A Ga atom (bonded to 3 O and 1 H; to 4 O without the defect; 1.72 Å from the defect) at an O vacancy holding one H (charge +1; as H on metal; the missing O was bonded to 1 In and 2 Ga; nearest metals Ga at 1.8 Å, Ga at 1.8 Å, In at 2.2 Å, Zn at 3.4 Å and In at 3.4 Å) in InGaZnO4 in a low-density amorphous state at 5.53 g/cm³ was studied in HSE06 on r²SCAN geometries (remark: such values missed their lab check; a learned potential made the glass), where its quadrupole coupling C_Q of ⁷¹Ga equals 26.4 MHz.

Within HSE06-D3(BJ)//r²SCAN+rVV10, tetrakis(dimethylamido)hafnium adsorbed on a full inhibitor layer of 1,3-dimethylimidazol-2-ylidene (bound by IMe + H* → C5H9N2*; 0.7 per nm²) on amorphous SiO2 surface with an OH density of 4.1 nm⁻² (slab cell with a surface area of 1.45 nm²) (remark: not checked against measurements; includes a rearrangement of the surface; one patch of a glass that a learned potential made; the slab has a lower form) is found to have a molecular adsorption energy (negative if bound) of -1.32 eV.

The V(O) defect in orthorhombic hafnium oxide (HfO2) (Pca21, no. 29) (charge -1, spin 1/2, on the O site with 4 Hf at a mean 2.18 Å, about C1 symmetry, nucleus: Hf with 6 O at 2.05 to 2.23 Å, 3.22 Å from the atom with the most spin) was studied in r²SCAN on HSE06 geometries (remark: hardly checked against measurements for such a metal; the electron may be partly the host's own; the orbital term is left out, and may be large; the isotropic part lacks core polarization), where its isotropic ¹⁷⁷Hf hyperfine coupling a equals -1.09 MHz and its axial ¹⁷⁷Hf hyperfine coupling b (A∥ = a + 2b) equals 5.47 MHz.